{"compound": "the gas-phase dissociative ionization e⁻ + GaMeCl → GaCl⁺ + CH3 + 2 e⁻", "method": "CCSD(T)//ωB97X-D3(BJ)", "remark": "not checked against measurements", "0 K thermochemical limit for the reaction [eV]": 10.74}
{"compound": "gas-phase ion-pair formation e⁻ + WO(OMe) → WO⁻ + OCH3⁺ (rearranged) + e⁻", "method": "CCSD(T)//ωB97X-D3(BJ)", "remark": "not checked against measurements", "0 K thermochemical limit for the reaction [eV]": 10.54}
{"compound": "the gas-phase ion-pair formation e⁻ + Si(nPr)(OMe)2 → Si(nPr)(OMe)⁺ + OCH3⁻ + e⁻", "method": "ωB97M-V//ωB97X-D3(BJ)", "remark": "not checked against measurements", "0 K thermochemical limit for the reaction [eV]": 9.37}
{"compound": "gas-phase dissociative electron attachment e⁻ + Au(CNMe) → Au + CNMe⁻ (as loosely held pieces)", "system": "CNMe: methyl isocyanide", "method": "B2GP-PLYP-D3(BJ)//ωB97X-D3(BJ)", "remark": "not checked against measurements", "0 K thermochemical limit for the reaction [eV]": 1.19}